At the MS-B86bl level, TaFe2B4 (space group Immm) shows a magnetic moment of 0.3 Bohr magnetons per atom.

At the GGA-PBEsol level, NbMoRuCo (space group F-43m) (+2.4% strain applied along the [111] axis) shows a magnetic moment of 0.0 Bohr magnetons per atom.

According to vdW-DF-C09, delafossite CuMnO2 (space group R-3m) has a magnetic moment of 1.0 Bohr magnetons per atom.

According to HSE, Li4MnPd5 (space group P4/mmm) (remark: not the ground state) has a magnetic moment of 0.5 Bohr magnetons per atom.

According to r2SCAN+rVV10, Co3Pd2 (space group P4/mmm) has a magnetic moment of 1.3 Bohr magnetons per atom.

At the rSCAN level, L21 VCo2Sn shows a magnetic moment of 0.8 Bohr magnetons per atom. In the lab, it shows a saturation moment per atom of 0.302 μB (L2_1 Heusler).

At the r²SCAN level, CuTaVO6 (space group P-1) (P-1 order with 67% unlike pairs) (remark: not the ground state) shows a magnetic moment of 0.1 Bohr magnetons per atom.

At the MS0 level, Ta2CrS6 (space group P-31m) shows a magnetic moment of 0.2 Bohr magnetons per atom.

At the GGA-PBEsol level, Nb4Mn3Fe (space group Pmmm) (+1.6% biaxial strain parallel to (010)) shows a magnetic moment of 0.1 Bohr magnetons per atom.

According to LDA, CrAsSiO (space group Pmmn) (spins 90° spiral) has a magnetic moment of 0.0 Bohr magnetons per atom.

According to LDA, RbMnP (space group P4/nmm) has a magnetic moment of 0.6 Bohr magnetons per atom.

At the r²SCAN level, Co2Ni2GaSb (space group P-6m2) (in the unit cell of Co2Au2GaSb) shows a magnetic moment of 0.5 Bohr magnetons per atom.